1. CH3OH(ads) → CH3O(ads) + H(ads) on acetylacetonate-covered Rh(111) (1.3 ligands/nm²), 1.57 nm² cell, acac: acetylacetonate: rev-vdW-DF2 (remark: this method missed its lab check on clean surfaces' barriers; the clean surface's cell may differ in width) energy of the transition state less that on the clean surface, both relative to the gas -0.06 eV
2. reaction Ru(Me-amd)2(CO)2* → Ru(CH3NC(CH3)NCH2)(Me-amd)(CO)2* + H* on Ru(0001) precovered with 13.2 Al per nm², 1.59 nm² cell, Me-amd: N,N'-dimethylacetamidinate: optB88-vdW//rev-vdW-DF2 (remark: the same calculation in rev-vdW-DF2 missed its lab check on clean surfaces' barriers; the barrier may be too high, as the path starts above the reactants' lowest state; the surface itself rearranges; the layer rearranges into a higher form than its reference, and a lower one may exist; the search may have missed a lower arrangement of the layer; the clean surface was searched harder than the layer; it binds differently on the clean surface) energy of the transition state less that on the clean surface, both relative to the gas 4.27 eV
3. the reaction RuCp2* → Ru(Cp)* + (Cp)* on Al-terminated RuAl(100) precovered with 16.1 H per nm², 1.61 nm² cell: optB88-vdW//rev-vdW-DF2 (remark: the same calculation in rev-vdW-DF2 missed its lab check on clean surfaces' barriers; the saddle is mainly another motion than the bond's breaking; it binds differently on the clean surface; the clean surface's value is doubtful) energy of the transition state less that on the clean surface, both relative to the gas -1.59 eV
4. elementary step SiH4* → SiH3* + H* on the Ni/Si-terminated NiSi(111) surface precovered by 1.9 Me-amd nm⁻², 1.54 nm² cell, Me-amd: N,N'-dimethylacetamidinate: r2SCAN+rVV10//rev-vdW-DF2 (remark: the same calculation in rev-vdW-DF2 missed its lab check on clean surfaces' barriers; the search may have missed a lower arrangement of the layer; the clean surface's cell may differ in width; the clean surface's value is doubtful; it binds differently on the clean surface) energy of the transition state less that on the clean surface, both relative to the gas 0.06 eV
5. reaction HCOOH* → HCO* + OH* on Ir(111) precovered with 1.9 hfac per nm², 1.61 nm² cell, hfac: hexafluoroacetylacetonate: optB88-vdW//rev-vdW-DF2 (remark: the same calculation in rev-vdW-DF2 missed its lab check on clean surfaces' barriers; the clean surface's cell may differ in width) energy of the transition state less that on the clean surface, both relative to the gas 0.05 eV
6. reaction Co(tmeda)Cl2* → Co(CH3N(CH2)CH2CH2N(CH3)CH3)Cl2* + H* on Si-terminated CoSi2(111) precovered with 8.1 Cl per nm², 1.49 nm² cell, tmeda: tetramethylethylenediamine: r2SCAN+rVV10//rev-vdW-DF2 (remark: the same calculation in rev-vdW-DF2 missed its lab check on clean surfaces' barriers; the barrier may be far too high, as the path may not begin at the reactant's lowest pose; the surface itself rearranges; the clean surface was searched harder than the layer; it binds differently on the clean surface) energy of the transition state less that on the clean surface, both relative to the gas 2.88 eV
7. MoO2Br2* → MoO2Br* + Br* on Mo(321) precovered with 10.8 O/nm², in-plane cell area 1.11 nm²: rev-vdW-DF2 (remark: this method missed its lab check on clean surfaces' barriers; the layer rearranges into a higher form than its reference, and a lower one may exist; the clean surface's value is doubtful) energy of the transition state less that on the clean surface, both relative to the gas 3.47 eV
8. reaction ScCp3* → Sc(cyclo[CCHCHCHCH])Cp2* + H* on Al/Sc-terminated Al3Sc(111) precovered with 2.5 (Cp) per nm², in-plane cell area 2.03 nm²: rev-vdW-DF2 (remark: this method missed its lab check on clean surfaces' barriers; the surface itself rearranges; only an estimate, as no saddle converged) energy of the transition state less that on the clean surface, both relative to the gas 0.41 eV
9. decomposition of SiH2I2* to SiH2I* + I* over silicon-terminated Mo3Si(110) with preadsorbed chlorine (8.9 atoms/nm²), in-plane cell area 1.35 nm²: optB88-vdW//rev-vdW-DF2 (remark: the same calculation in rev-vdW-DF2 missed its lab check on clean surfaces' barriers; the layer rearranges into a higher form than its reference, and a lower one may exist; it binds differently on the clean surface) energy of the transition state less that on the clean surface, both relative to the gas 4.27 eV
10. the reaction Si2H6* → 2 SiH3* on Co/Si-terminated CoSi(100) precovered with 3.2 Me-amd per nm², 1.56 nm² cell, Me-amd: N,N'-dimethylacetamidinate: rev-vdW-DF2 (remark: this method missed its lab check on clean surfaces' barriers; the layer has a lower arrangement that the search missed; the saddle has no imaginary mode on a rigid slab; the clean surface's cell may differ in width) energy of the transition state less that on the clean surface, both relative to the gas 1.08 eV
11. elementary step SiH2I2* → SiHI2* + H* on the F-precovered (10.1 per nm²) Si-terminated PtSi(011) surface, axes b < a < c, in-plane cell area 1.58 nm²: RPBE//rev-vdW-DF2 (remark: the layer has a lower arrangement that the search missed; the surface itself rearranges; counts from the reactant's rearranged layer; the top may be too high, as its layer is in a higher form than the reactant's; may include a further rebuilding of the surface; it binds differently on the clean surface) energy of the transition state less that on the clean surface, both relative to the gas 0.58 eV
12. reaction Ni(iPr-amd)2* → Ni(CH3CH(CH2)NC(CH3)NCH(CH3)CH3)(iPr-amd)* + H* on Al/Ni-terminated NiAl(110) precovered with 8.5 H per nm², 1.64 nm² cell, iPr-amd: N,N'-diisopropylacetamidinate: RPBE//rev-vdW-DF2 (remark: the barrier may be too low, as DFT didn't follow the whole path; the clean surface was searched harder than the layer) energy of the transition state less that on the clean surface, both relative to the gas 0.84 eV
13. the reaction SiHCl3* → SiHCl2* + Cl* on Ru/Si-terminated CsCl-type RuSi(110) precovered with 2.1 tmm per nm², 0.97 nm² cell, tmm: trimethylenemethane: RPBE//rev-vdW-DF2 (remark: the clean surface's value is doubtful) energy of the transition state less that on the clean surface, both relative to the gas -0.11 eV
14. reaction SiH3N(CH3)2* → N(CH3)2* + SiH3* on Si-terminated IrSi(011) (axes b < a < c) precovered with 19.1 Ir per nm², in-plane cell area 1.57 nm²: optB88-vdW//rev-vdW-DF2 (remark: the same calculation in rev-vdW-DF2 missed its lab check on clean surfaces' barriers; only an estimate, as no saddle converged; a reactant or product has no intact minimum; the clean surface's value is doubtful; further bonds break past the saddle) energy of the transition state less that on the clean surface, both relative to the gas -0.23 eV
15. reaction Ni(CH2CHCH2)2* → Ni(CH2CHCH2)(CH2CHCH)* + H* on Ni-terminated δ-Ni2Si(100) (axes b < a < c) precovered with 7.6 H per nm², in-plane cell area 1.05 nm²: rev-vdW-DF2 (remark: this method missed its lab check on clean surfaces' barriers; the layer rearranges into a higher form than its reference, and a lower one may exist; it binds differently on the clean surface) energy of the transition state less that on the clean surface, both relative to the gas 0.77 eV
16. the reaction H2* → 2 H* on Si-terminated NiSi2(111) precovered with 13.0 Ni per nm², 1.15 nm² cell: RPBE//rev-vdW-DF2 (remark: it binds differently on the clean surface) energy of the transition state less that on the clean surface, both relative to the gas -0.71 eV
17. reaction N2* → 2 N* on Si-precovered (15.6 nm⁻²), Si-terminated NbSi2(10-12), in-plane cell area 1.53 nm²: optB88-vdW//rev-vdW-DF2 (remark: the same calculation in rev-vdW-DF2 missed its lab check on clean surfaces' barriers; the layer has a lower arrangement that the search missed; the barrier may be far too high, as the path may not begin at the reactant's lowest pose; the layer is metastable; it binds differently on the clean surface) energy of the transition state less that on the clean surface, both relative to the gas 0.57 eV
18. reaction Cu(dmap)2* → Cu(CH3N(CH3)CH2C(CH3)O)(dmap)* + H* on Al-terminated θ-CuAl2(001) precovered with 21.9 Cu per nm², 1.83 nm² cell, dmap: 1-dimethylamino-2-propoxide: r2SCAN+rVV10//rev-vdW-DF2 (remark: the same calculation in rev-vdW-DF2 missed its lab check on clean surfaces' barriers; the layer has a lower arrangement that the search missed; the barrier may be far too high, as the path may not begin at the reactant's lowest pose; the surface itself rearranges; the layer rearranges into a lower form than its reference; the layer is metastable; the clean surface was searched harder than the layer) energy of the transition state less that on the clean surface, both relative to the gas -0.20 eV